Computed values

At the PBEsol level, molybdenum nickel telluride (Mo₆NiTe₈) (R-3) (constrained to the Mo₆NiSe₈ lattice) shows a density of states within about 0.4 eV of the Fermi energy of 0.547 states/eV per atom.

According to PET-OMat-S (machine-learned potential), Mn₂SbPb (P-6m2) (biaxially strained by +2% in the (0001) plane) has a volume per atom of 22.1 Å3/atom.

At the HSE03 level, Zn2SeTe (R3m) shows a theoretical minimum direct energy gap of 1.259 eV. Experimentally, ZnSe0.5Te0.5 (alloy, F-43m) has a band gap of 2.3 eV.

According to PET-MAD-S 1.6 (machine-learned potential), tantalum niobium carbide (TaNb₂C₃) (R32) (ε_[0001] = +1.5%, uniaxial) has a softest optical mode frequency at q = 0 (negative if unstable) of 139.7 1/cm.